Computed values

r²SCAN run on Ni2In-type MnNiGa, transition: Curie finished: magnetic energy difference E_disordered − E_ordered = 75 meV per spin, fraction of the local moment magnitude retained in the spin-disordered state = 100 %, pressure of the spin-disordered paramagnetic state relative to the magnetically ordered state = 0.0 GPa